Sr2SnO4 (strontium orthostannate) (P4_2/ncm, #138), biaxial ε_∥ = +2.4%, (001) plane
functional: r²SCAN
strain perpendicular to the (001) plane: -1.912 %

CrCoPt2 (P4/mmm, #123), biaxial ε_∥ = +1.5%, (001) plane
functional: PBEsol
remark: doubtful
strain perpendicular to the (001) plane: -1.339 %

Fe7Al (I4/mmm, #139), biaxial ε_∥ = +1.2%, (001) plane
functional: PBEsol
strain perpendicular to the (001) plane: -1.372 %

Nb4Al3 (I4/mmm, #139), biaxial ε_∥ = -1.5%, (001) plane
functional: r²SCAN
strain perpendicular to the (001) plane: 1.218 %

tetragonal calcium titanium oxide (I4/mcm, #140), biaxial ε_∥ = -1.5%, (001) plane
functional: r²SCAN
strain perpendicular to the (001) plane: 0.991 %

NaAuC2 (P4/mmm, #123), biaxial ε_∥ = +1%, (001) plane
functional: HSE06
strain perpendicular to the (001) plane: -0.013 %

Pd5SnTe2 (I4/mmm, #139), biaxial ε_∥ = +1%, (001) plane
functional: r2SCAN+D3(BJ)
strain perpendicular to the (001) plane: -1.030 %

PdCu4 (P42/m), -2.4% biaxial strain in the (001) plane
functional: r²SCAN
strain perpendicular to the (001) plane: 3.622 %